{"formula": "LiKSO4", "sg": "I-4", "xc": "SevenNet-l3i5 (machine-learned potential)", "ΔEf [eV per atom]": -1.9}
{"formula": "ordered Mg0.2Zn0.8Se", "sg": "I-4", "xc": "PET-OMAD-S (machine-learned potential)", "ΔEf [eV per atom]": -0.8}
{"formula": "LaAgOSe", "sg": "P4/nmm", "xc": "r²SCAN", "ΔEf [eV per atom]": -2.3}
{"formula": "Ti4GaSiC2", "sg": "P-6m2", "xc": "GGA-PBEsol", "ΔEf [eV per atom]": -0.9}
{"formula": "Zr4Co4ZnAg", "sg": "C2/m", "xc": "PET-OMat-S (machine-learned potential)", "ΔEf [eV per atom]": -0.3}
{"formula": "tetragonal SrCuO2", "xc": "RPA@r2SCAN", "ΔEf [eV per atom]": -1.9}
{"formula": "AlN", "sg": "P4_2/mnm", "xc": "GGA-PBEsol", "ΔEf [eV per atom]": -1.5, "lab value": "AlN (P63mc): formation enthalpy = -318 kJ/mol (298.15 K)"}
{"formula": "WTiSi2C4", "sg": "P3m1", "xc": "MACE-MPA-0 (machine-learned potential)", "ΔEf [eV per atom]": 0.0}
{"formula": "Be3Zn3Te4Se2", "sg": "P1", "xc": "MACE-MPA-0 (machine-learned potential)", "ΔEf [eV per atom]": -0.5}
{"formula": "TiPtCuAl", "sg": "F-43m", "xc": "HSE06", "remark": "doubtful: it includes the strain energy of another functional's geometry", "ΔEf [eV per atom]": -0.8}
{"formula": "MgAu2Se4", "sg": "I4_1/a", "xc": "HSE06", "ΔEf [eV per atom]": -0.4}
{"formula": "VRuGe", "sg": "P-6m2", "xc": "GGA-PBEsol", "ΔEf [eV per atom]": -0.3}
{"formula": "ordered GaP0.2As0.8", "sg": "R3m", "xc": "PET-OMAD-S+D3(BJ) (machine-learned potential)", "ΔEf [eV per atom]": -0.3}
{"formula": "ZrInAl2", "sg": "P4/mmm", "xc": "HSE06", "ΔEf [eV per atom]": -0.4}
{"formula": "GaAl3P3Sb", "sg": "R3m", "xc": "HSE06", "ΔEf [eV per atom]": -0.5}
{"formula": "KLiMgTe2", "sg": "P3m1", "xc": "HSE06", "ΔEf [eV per atom]": -1.2}